DFT results

Zn2AuPtBa (I4mm) by r²SCAN -> electrons per atom (filled shells, Zn 3d) 10, band centre from the Fermi level (filled shells, Zn 3d) -7.44 eV
Tm5Re2O12 (C2/m) by r²SCAN -> electrons per atom (filled shells, Tm 5d) 1.2, band centre from the valence band top (filled shells, Tm 5d) -4.66 eV, electrons per atom (filled shells, Re 5d) 4.5, band centre from the valence band top (filled shells, Re 5d) -5.20 eV, electrons per atom (filled shells, O 2p) 4.9, band centre from the valence band top (filled shells, O 2p) -4.49 eV
Ga9Co4La11 (Cmmm) by r²SCAN -> electrons per atom (filled shells, Ga 4s) 1.2, band centre from the Fermi level (filled shells, Ga 4s) -5.98 eV, electrons per atom (filled shells, Ga 4p) 2.0, band centre from the Fermi level (filled shells, Ga 4p) -1.65 eV
SnIn3I5 (P21/c) by r²SCAN+rVV10 -> electrons per atom (filled shells, In 5s) 1.9, band centre from the valence band top (filled shells, In 5s) -2.94 eV, electrons per atom (filled shells, In 5p) 1.1, electrons per atom (filled shells, Sn 5s) 2.0, band centre from the valence band top (filled shells, Sn 5s) -5.65 eV, electrons per atom (filled shells, Sn 5p) 1.7
HfSnF6 (Fm-3m) by r²SCAN -> electrons per atom (filled shells, F 2p) 5.6, band centre from the valence band top (filled shells, F 2p) -3.90 eV
BiNaRbCs (P-3m1) by r²SCAN+rVV10 -> electrons per atom (filled shells, Cs 5p) 6.0, band centre from the valence band top (filled shells, Cs 5p) -9.76 eV, electrons per atom (filled shells, Rb 4p) 6.0, band centre from the valence band top (filled shells, Rb 4p) -12.15 eV, electrons per atom (filled shells, Bi 6s) 1.8, band centre from the valence band top (filled shells, Bi 6s) -8.99 eV
Zn3Ti3Hf2 (Pmmm) by r²SCAN -> electrons per atom (filled shells, Hf 5d) 3.6, band centre from the Fermi level (filled shells, Hf 5d) -1.72 eV, electrons per atom (filled shells, Ti 3d) 3.0, band centre from the Fermi level (filled shells, Ti 3d) -1.18 eV, electrons per atom (filled shells, Zn 3d) 9.9, band centre from the Fermi level (filled shells, Zn 3d) -7.16 eV
K2H7P3O9 (P-1) by r²SCAN -> electrons per atom (filled shells, O 2p) 5.0, band centre from the valence band top (filled shells, O 2p) -2.18 eV
Ir4FeV5 (P4/mmm) by r²SCAN -> electrons per atom (filled shells, V 3d) 3.9, band centre from the Fermi level (filled shells, V 3d) -2.26 eV, electrons per atom (filled shells, Fe 3d) 6.8, band centre from the Fermi level (filled shells, Fe 3d) -2.65 eV, electrons per atom (filled shells, Ir 5d) 7.9, band centre from the Fermi level (filled shells, Ir 5d) -3.63 eV
C12H8INO2 (Fdd2) by r²SCAN+rVV10 -> electrons per atom (filled shells, N 2p) 1.9, band centre from the valence band top (filled shells, N 2p) -8.29 eV, electrons per atom (filled shells, I 5p) 4.9, band centre from the valence band top (filled shells, I 5p) -1.49 eV
UAgTl2Se4 (P2/m) by r²SCAN+rVV10 -> electrons per atom (filled shells, U 5f) 2.9, band centre from the valence band top (filled shells, U 5f) -1.26 eV, electrons per atom (filled shells, Se 4p) 4.4, band centre from the valence band top (filled shells, Se 4p) -2.67 eV
C21H14F2O2 (P-1) by r²SCAN+rVV10 -> electrons per atom (filled shells, C 2p) 2.8, band centre from the valence band top (filled shells, C 2p) -4.87 eV, electrons per atom (filled shells, H 1s) 0.7, band centre from the valence band top (filled shells, H 1s) -5.83 eV, electrons per atom (filled shells, O 2p) 4.5, band centre from the valence band top (filled shells, O 2p) -3.94 eV
Ti6InC (R-3) by r²SCAN -> electrons per atom (filled shells, Ti 3d) 2.9, band centre from the Fermi level (filled shells, Ti 3d) -1.37 eV, electrons per atom (filled shells, In 5s) 1.2, band centre from the Fermi level (filled shells, In 5s) -6.38 eV, electrons per atom (filled shells, In 5p) 2.9, band centre from the Fermi level (filled shells, In 5p) -2.37 eV
MnPtF6 (R-3) by r²SCAN+U -> electrons per atom (filled shells, Mn 3d) 5.1, band centre from the valence band top (filled shells, Mn 3d) -1.66 eV, electrons per atom (filled shells, Pt 5d) 7.4, band centre from the valence band top (filled shells, Pt 5d) -3.69 eV, electrons per atom (filled shells, F 2p) 5.6, band centre from the valence band top (filled shells, F 2p) -4.29 eV
Sn2Pt4Ba (I4/mcm) by r²SCAN -> electrons per atom (filled shells, Sn 5p) 2.8, band centre from the Fermi level (filled shells, Sn 5p) -3.90 eV
gadolinium fluoride sulfate (Pnma) by r²SCAN -> electrons per atom (filled shells, O 2p) 4.8, band centre from the valence band top (filled shells, O 2p) -2.68 eV, electrons per atom (filled shells, F 2p) 5.6, band centre from the valence band top (filled shells, F 2p) -2.19 eV
Zn15Cu2Y2 (R-3m) by r²SCAN -> electrons per atom (filled shells, Y 4d) 3.0, band centre from the Fermi level (filled shells, Y 4d) -2.05 eV, electrons per atom (filled shells, Cu 3d) 9.8, band centre from the Fermi level (filled shells, Cu 3d) -2.99 eV, electrons per atom (filled shells, Zn 3d) 10, band centre from the Fermi level (filled shells, Zn 3d) -7.71 eV
Ba2Mg3AgGe4 (P-4m2) by r²SCAN -> electrons per atom (filled shells, Ge 4p) 3.8, band centre from the Fermi level (filled shells, Ge 4p) -1.87 eV
V3Pb5O12Cl (P63/m) by r²SCAN -> electrons per atom (filled shells, O 2p) 4.8, band centre from the valence band top (filled shells, O 2p) -2.57 eV, electrons per atom (filled shells, Cl 3p) 5.5, band centre from the valence band top (filled shells, Cl 3p) -1.70 eV
Al2CoNb (P4/mmm) by r²SCAN -> electrons per atom (filled shells, Nb 4d) 4.4, band centre from the Fermi level (filled shells, Nb 4d) -2.23 eV, electrons per atom (filled shells, Co 3d) 8.1, band centre from the Fermi level (filled shells, Co 3d) -1.96 eV, electrons per atom (filled shells, Al 3p) 2.2, band centre from the Fermi level (filled shells, Al 3p) -3.84 eV
Zn6Zr5Y (Immm) by r²SCAN -> electrons per atom (filled shells, Y 4d) 2.7, band centre from the Fermi level (filled shells, Y 4d) -1.80 eV, electrons per atom (filled shells, Zr 4d) 3.5, band centre from the Fermi level (filled shells, Zr 4d) -1.54 eV, electrons per atom (filled shells, Zn 3d) 9.9, band centre from the Fermi level (filled shells, Zn 3d) -7.15 eV
ScHf7 (Immm) by r²SCAN -> electrons per atom (filled shells, Sc 3d) 1.7, band centre from the Fermi level (filled shells, Sc 3d) -1.15 eV, electrons per atom (filled shells, Hf 5d) 3.1, band centre from the Fermi level (filled shells, Hf 5d) -1.63 eV
Tl2MnZr2S6 (C2/m) by r²SCAN+rVV10 -> electrons per atom (filled shells, Tl 6s) 1.9, band centre from the valence band top (filled shells, Tl 6s) -4.56 eV, electrons per atom (filled shells, Tl 6p) 0.9, electrons per atom (filled shells, Mn 3d) 5.3, band centre from the valence band top (filled shells, Mn 3d) -2.66 eV, electrons per atom (filled shells, Zr 4d) 2.6
SnCuNiY (F-43m) by r²SCAN -> electrons per atom (filled shells, Y 4d) 2.5, band centre from the Fermi level (filled shells, Y 4d) -2.61 eV, electrons per atom (filled shells, Ni 3d) 9.0, band centre from the Fermi level (filled shells, Ni 3d) -1.46 eV, electrons per atom (filled shells, Cu 3d) 9.7, band centre from the Fermi level (filled shells, Cu 3d) -3.30 eV